DFT results

## KHBr2 (P6_3/mmc), (11-20)-oriented surface, film 10.2 angstroms in thickness
vdW-DF-cx results
remark: doubtful: it includes the strain energy of another functional's geometry
surface energy: 0.2 J/m2

## Ta8Ir (I4/mmm), (110)-oriented surface, film 20.5 angstroms in thickness
r²SCAN results
surface energy: 2.9 J/m2

## Ti4Pd4Zn (I4/mmm), (001)-oriented surface, film 7.6 angstroms in thickness
r2SCAN+SOC results
remark: doubtful: it includes the strain energy of another functional's geometry
surface energy: 1.9 J/m2

## Ga2PBi (I-42d), (110) surface, 8.3 Å film
SCAN results
remark: doubtful: it includes the strain energy of another functional's geometry
surface energy: 0.6 J/m2